{"compound": "Sn2PbAs2", "space_group": "R-3m", "system": "(01-12) facet", "method": "r2SCAN+rVV10", "work function Φ [eV]": 4.09}
{"compound": "ZnCu4Ni4", "space_group": "I4/mmm", "system": "(301) facet", "method": "r2SCAN meta-GGA", "work function Φ [eV]": 4.88}
{"compound": "Mn2ZnO6", "space_group": "P-31m", "system": "(0001) facet", "method": "r2SCAN+U+rVV10", "work function Φ [eV]": 7.26}
{"compound": "SnNiEr", "space_group": "Pnma", "system": "(101) facet, spin polarization neglected", "method": "r2SCAN meta-GGA", "work function Φ [eV]": 3.34}
{"compound": "GaNbOs2", "space_group": "Fm-3m", "system": "(210) facet", "method": "r2SCAN meta-GGA", "work function Φ [eV]": 4.06}
{"compound": "Nb5TaC4", "space_group": "C2/m", "system": "(100) facet", "method": "r2SCAN meta-GGA", "work function Φ [eV]": 4.21}
{"compound": "Au2Pd3Ba", "space_group": "P6/mmm", "system": "(10-10) facet", "method": "r2SCAN meta-GGA", "work function Φ [eV]": 2.70}
{"compound": "MgPdAl6", "space_group": "P4/mmm", "system": "(102) surface", "method": "r2SCAN meta-GGA", "work function Φ [eV]": 4.45}
{"compound": "ThSi2", "space_group": "I41/amd", "system": "(103) surface", "method": "GGA-PBEsol", "work function Φ [eV]": 4.03}
{"compound": "Tc5Si3", "space_group": "I4/mcm", "system": "(111) facet", "method": "r2SCAN meta-GGA", "work function Φ [eV]": 4.62}
{"compound": "Ru2ZrY", "space_group": "P4/mmm", "system": "(211) facet", "method": "r2SCAN meta-GGA", "work function Φ [eV]": 3.35}
{"compound": "Al2Cr5C3", "space_group": "R-3m", "system": "(01-18) facet", "method": "r2SCAN meta-GGA", "work function Φ [eV]": 4.19}